{"formula": "3R-like MoSi2N4 homobilayer with the stacking sequence AbBcBbA BcCaCcB", "case": "biaxially strained by +2%, stacking written from the bottom layer up, anion sites capitalized", "xc": "HSE06-D3(BJ) on r2SCAN+rVV10 geometries", "remark": "not checked against measurements", "potential step ΔV (upper minus lower vacuum) [mV]": 156.9}
{"formula": "bilayer of GaSe-type In2SSe (S-In-In-Se from the bottom) midway between AbbA BaaB and AbbA CbbC stacking", "case": "stacking sequence read from the bottom up, capital letters denote anions", "xc": "rev-vdW-DF2", "remark": "not checked against measurements", "potential step ΔV (upper minus lower vacuum) [mV]": 411.3}
{"formula": "GaS/PtSSe van der Waals heterostructure with GaS below and PtSSe above, AbbA CbA stacked, PtSSe sequence S-Pt-Se from the bottom", "case": "site letters run upward, cations lowercase and anions uppercase, layers constrained to equal in-plane lattice constants", "xc": "rev-vdW-DF2", "remark": "not checked against measurements", "potential step ΔV (upper minus lower vacuum) [mV]": 463.7, "interlayer shear phonon frequency with the layers treated as rigid [1/cm]": 20.7, "out-of-plane rigid-layer mode frequency [1/cm]": 27.1}
{"formula": "two-layer PtSSe on SnS2 heterostructure in the AbC CaB stacking, with S-Pt-Se sequence from the bottom in the top layer", "case": "site letters run upward, cations lowercase and anions uppercase, layers constrained to equal in-plane lattice constants", "xc": "HSE06-D3(BJ) on r2SCAN+rVV10 geometries", "remark": "not checked against measurements", "potential step ΔV (upper minus lower vacuum) [mV]": 730.1}